First-principles data

When Si-vacancy-assisted migration of Si-site S in 4H-SiC (path: the lowest for long-range travel within one plane, charge -2) is calculated with r²SCAN (remark: a rival form or path lies close; not checked against measurements), the migration barrier at a hydrostatic volume change of -1.5% is 4.566 eV, the migration barrier at a hydrostatic volume change of +1.5% is 4.518 eV, the migration barrier at -2% biaxial strain in the (001) plane is 4.657 eV, the migration barrier at +2% biaxial strain in the (001) plane is 4.420 eV, the migration barrier at -1% strain under uniaxial stress along [100] in the most favourable orientation is 4.524 eV and the migration barrier at +1% strain under uniaxial stress along [100] in the most favourable orientation is 4.505 eV.
When the reaction RhH(CO)2* + H* → Rh(CO)2* + H2* on Al/Rh-terminated RhAl(110) is calculated with optB88-vdW//rev-vdW-DF2 (remark: this method puts whole depositions too far uphill), the reaction energy (each species adsorbed separately) is 0.07 eV.
We ran PBEsol on ZrSi2-type LuGe₂ (r2SCAN structure, axes c < a < b) and found that its product ρλ of resistivity and mean free path (constant mean free path, along a) is 12.2 ×10⁻¹⁶ Ω m², its product ρλ of resistivity and mean free path (constant mean free path, along b) is 22.6 ×10⁻¹⁶ Ω m², its product ρλ of resistivity and mean free path (constant mean free path, along c) is 9.47 ×10⁻¹⁶ Ω m² and its product ρλ of resistivity and mean free path (constant mean free path, from the conductivity's mean over directions) is 12.9 ×10⁻¹⁶ Ω m².
When MoOCl4 adsorbed on bare WC(0001), ending in W (0.88 nm² cell) is calculated with transition-state theory on optB88-vdW//r²SCAN+rVV10 (remark: not checked against measurements), the Arrhenius activation energy of molecular desorption (250 °C) is 3.53 eV, the log10 of the rate constant of molecular desorption in s⁻¹ (150 °C) is -25.0, the log10 of the rate constant of molecular desorption in s⁻¹ (250 °C) is -17.0, the log10 of the rate constant of molecular desorption in s⁻¹ (350 °C) is -11.5 and the log10 of the rate constant of molecular desorption in s⁻¹ (450 °C) is -7.6.
When a free-standing fluorite (Fm-3m) CeO₂(100) slab with 6 cation layers (with 3 H2O taken up on each face per 29 Å² cell) is calculated with r²SCAN on r²SCAN+rVV10 geometries (remark: not checked against measurements), the energy relative to the bulk cubic (fluorite, Fm-3m) phase and free H2O at 0 K is -97.8 meV per cation.
We ran r²SCAN on hexagonal ZnO (P63mc) in which Ta substitutes for 2.08% of the Zn (dopant concentration 8.8×10²⁰ cm⁻³) (periodic array of neutral dopants, at the undoped r2SCAN lattice, site symmetry 3m, no spin-orbit coupling) (remark: not checked against measurements; its carriers are neither clearly free nor bound) and found that its mean energy of the Ta d level in the conduction band (above the valence band edge) is 3.94 eV, its bottom of the Ta d level in the conduction band (above the valence band edge) is 3.57 eV, its top of the Ta d level in the conduction band (above the valence band edge) is 4.36 eV, its filling of the Ta d level in the conduction band is 0.0 % and its share on Ta of the Ta d level in the conduction band is 44 %.
We ran scalar-relativistic CCSD(T) on an isolated system of one neutral sodium atom and one neutral xenon atom (lowest electronic state found, classical scattering by the repulsive part of the potential, by centre-of-mass energy) (remark: not checked against measurements; the basis may hold a barely bound electron too tightly) and found that its momentum-transfer cross section (at 3000 eV) is 0.526 Å².
We ran LAK on r²SCAN geometries on a Zn atom (bonded to 4 O; 2.56 Å from the defect) at interstitial H (charge -1; as a hydroxyl; nearest metals Zn at 2.6 Å, Zn at 2.7 Å, Zn at 2.8 Å, In at 2.9 Å and In at 3.3 Å) in amorphous InGaZnO₄ quenched at 270 K/ps (remark: such values missed their lab check; a learned potential made the glass; metals trap two of the electrons, and in HSE06 such forms are almost never as stable as charge +1; includes a lasting rearrangement of the glass) and found that its quadrupole coupling C_Q of ⁶⁷Zn is 34.0 MHz.
We ran a collision-limit estimate on CCSD(T)//PBE0-D3(BJ) with Lindemann falloff on the gas-phase reaction MoI4 → MoI3 + I (remark: not checked against measurements) and found that its log10 of an upper bound on the rate constant in s⁻¹ (300 °C, in 100 Pa of N2) is -4.8.
We ran RPBE//r²SCAN+rVV10 on the reaction HF(g) → HF(surface, split or whole) on fluorinated monoclinic ZrO₂(001) carrying 7.5 μ-F per nm², after 3.7 HF per nm² have adsorbed (1.07 nm² cell) (remark: not checked against measurements) and found that its mean reaction energy (from zero up to this coverage) is -0.89 eV and its mean reaction energy (from 1.9 per nm² up to this coverage) is -0.88 eV.
We ran r²SCAN-D4//PBE0-D3(BJ) on the gas-phase reaction Mo(CH2CHCH2)4 → Mo(CH2CHCH2)3 + CH2CHCH2 (remark: not checked against measurements) and found that its reaction enthalpy at 298 K is 173.0 kJ/mol.
When the ligand transfer F* + Al(C2H5)3 → C2H5* + AlF(C2H5)2, which hands C2H5 to a top Zn atom (originally bonded to 4 F and 1 O) on F-terminated wurtzite ZnO(101̄0) with 11.9 F/nm² (1.34 nm² cell) is calculated with RPBE//r²SCAN+rVV10 (remark: not checked against measurements; its electronic state is in doubt; the surface is metastable, as it has a lower form), the reaction energy (from the separated reactants to the adsorbed products, before desorption) is -0.70 eV and the desorption energy of the gaseous product is 0.38 eV.
We ran r²SCAN on a free-standing 1.02 nm diameter [110] nanowire of Cu [Fm-3m] (18 atoms per repeat, 300 K, current along the wire) (remark: not checked against measurements) and found that its ballistic conductance (Fermi level shifted by -0.2 eV) is 12.4 G₀, its ballistic conductance (Fermi level shifted by -0.1 eV) is 11.1 G₀, its ballistic conductance (Fermi level shifted by +0.1 eV) is 11.2 G₀ and its ballistic conductance (Fermi level shifted by +0.2 eV) is 12.3 G₀.
We ran rev-vdW-DF2 on Sn incorporated at one Si lattice site in the uppermost plane of the Si-terminated (111) facet of C54 TiSi₂ (axes a < b < c) (remark: this method missed its lab check on pure metals; the clean surface is partly reconstructed) and found that its substitution energy (Sn taken from solid α-Sn, Si returned to solid Si) is -0.28 eV and its segregation energy (from the like site 4.4 Å deep, negative if this site is favored) is -1.58 eV.
When the gas-phase dissociation MnCp(NH2) → MnCp + NH2 is calculated with ωB97M-V//ωB97X-D3(BJ) (remark: not checked against measurements), the bond dissociation energy at 0 K is 3.39 eV.
When the reaction OH* + aniline → NHPh* + H2O on amorphous Ta₂O₅ surface with an OH density of 4.7 nm⁻² (1.27 nm² cell, gas at 10 Pa) is calculated with transition-state theory on rev-vdW-DF2//r²SCAN+rVV10 (remark: not checked against measurements; one patch of a glass that a learned potential made; the slab has a lower form), the Arrhenius activation energy of desorption of the gaseous product (250 °C) is 0.41 eV and the log10 of the rate constant of desorption of the gaseous product in s⁻¹ (250 °C) is 12.2.